First-principles data

Task: estimate the CCSD(T)//ωB97X-D3(BJ) result for the gas-phase dissociative ionization e⁻ + Mo(NMe2)2 → Mo(NMe2)⁺ + NMe2 + 2 e⁻ (remark: not checked against measurements).
Answer: thermodynamic threshold (T = 0 K) 9.43 eV

Task: estimate the transition-state theory on PBEsol result for a single Co adatom on a 1-ML pseudomorphic Pd overlayer on Cu(100) (remark: not checked against measurements; the adatom is partly embedded, or the surface buckles under it; probably depends on the cell's size; the added element's arrangement is assumed; the prefactor is assumed, and may be tenfold off).
Answer: rate per path of the adatom exchange mechanism with a surface-layer atom at 25 °C 0.0050 s⁻¹, rate per path of the adatom exchange mechanism with a surface-layer atom at 100 °C 6.8 s⁻¹, rate per path of the adatom exchange mechanism with a surface-layer atom at 250 °C 27000 s⁻¹ and rate per path of the adatom exchange mechanism with a surface-layer atom at 400 °C 2.9e+06 s⁻¹

Q: What does HISS give for Hg replacing Al in alpha-aluminum(III) oxide (net spin 2 μB at charge +1 and 1 μB at charge 0) (remark: such values missed their lab check)?
A: The emission FWHM at 0 K for electron capture in charge state +1 is 0.64 eV and the emission linewidth at 0 K for hole capture by the 0 charge state is 0.60 eV.

Q: What does r2SCAN meta-GGA give for Fe replacing Ti in titanium diboride in P6/mmm (rich limits set by the pure elements or spontaneous vacancies, ignoring other compounds) (remark: not checked against measurements; may not be converged with the cell's size)?
A: The dissolution energy of Fe from bulk Fe (Ti-rich) is 3.74 eV and the dissolution energy of Fe from bulk Fe (B-rich) is 0.38 eV.

Task: estimate the r2SCAN meta-GGA result for Si diffusion by exchange with a vacancy in hafnium(IV) carbide in Fm-3m (on C's site, paired with a vacancy of C, rich limits set by the pure elements or spontaneous vacancies, ignoring other compounds) (remark: this method missed its lab check; diffusion in real samples may be far faster).
Answer: activation energy of diffusion with equilibrium vacancies, Hf-rich 3.01 eV and activation energy of diffusion with equilibrium vacancies, C-rich 4.46 eV

Task: estimate the HSE06 hybrid DFT result for Pt replacing Ti in antiferrodistortive strontium titanium trioxide (charge +1, spin 1/2, about C1 symmetry, nucleus: Ti with 6 O at 1.84 to 2.07 Å, 3.98 Å from the atom with the most spin) (remark: some of the distortion may be the host's own).
Answer: Voronoi atomic spin population ρ -0.004 electrons, spin-up minus spin-down p occupation in the atom's PAW sphere -0.001 electrons and integrated d spin density inside the atomic PAW sphere -0.004 electrons

Q: What does r²SCAN on r²SCAN+rVV10 geometries give for a C atom (in C4H12N2Zr; bonded to 3 H and N; one of 4 alike) of the adsorbed product of the step O-H* + O-Zr(NMe2)3* → (O)2Zr(NMe2)2* + HNMe2 (earlier: Zr(NMe2)4 binds at O-H and loses NMe2 as HNMe2) on hexagonal La2O3(0001) hydroxylated to 10.0 OH groups/nm² (coverage 0.83 per nm²) (remark: one of several forms of this termination; the surface is metastable, as it has a lower form; the product may have lower forms)?
A: The initial-state Bader charge of C (no core hole) is 0.37 e and the range (max − min) of C 1s shifts over like atoms in the initial-state approximation is 0.10 eV.

Task: estimate the r²SCAN-D4//ωB97X-D3(BJ) result for the pre-reactive complex in the gas-phase oxidative addition of HF to Rh(Me-amd)(CO) giving RhH(Me-amd)F(CO) (singlet; Me-amd: N,N'-dimethylacetamidinate) (remark: not checked against measurements).
Answer: H(298 K) − ΣH(free reactants, 298 K) -40.8 kJ mol⁻¹

Task: estimate the r²SCAN ΔSCF on r²SCAN+rVV10 geometries result for an F atom (bonded to Pt of the surface; one of 2 alike) of reacted F2 (split into 2 × F (on Pt)) on bare Pt(111) surface (coverage 0.94 per nm²) (remark: its lab check passed, but had no case like this; other products may be lower).
Answer: F 1s core-level binding energy relative to E_F (calibrated against one experimental peak) 681.26 eV

Task: estimate the r2SCAN meta-GGA result for Fe replacing N in molybdenum mononitride in Pnma (remark: not checked against measurements; the perfect host can distort, which makes this less sure).
Answer: heat of solution of iron (references: bulk Fe, N2) 5.75 eV

Q: What does rev-vdW-DF2//r²SCAN+rVV10 give for the reaction La(dmae)2* + Cl* → La vacancy + LaCl(dmae)2(g) (dmae = 2-dimethylaminoethoxide) at a top La atom (originally bonded to 8 Cl) on LaCl3(10-10) slab (1.96 nm² cell) (remark: not checked against measurements)?
A: The ΔE_des of the etch product is 4.60 eV.

Task: estimate the r²SCAN-D4//ωB97X-D3(BJ) result for the ligand-exchange pathway from ScCl3 + BBr3 to ScBrCl2 + BBr2Cl in the gas phase (remark: not checked against measurements).
Answer: molar reaction enthalpy Δ_rH at T = 298 K -12.1 kJ mol⁻¹